Au2Ag7 [P-62m, No. 189] by EAM (force field) (remark: without LO-TO splitting) -> ω_max(Γ) 160 1/cm
Ti3VC2P2 [P3m1, No. 156] by PET-MAD-S 1.6 (machine-learned potential) (remark: without LO-TO splitting) -> ω_max(Γ) 589 1/cm